First-principles data

crystal, symmetry, functional, E_f [eV atom⁻¹]
Ta₃Ag₂, C2/m, r²SCAN, 0.06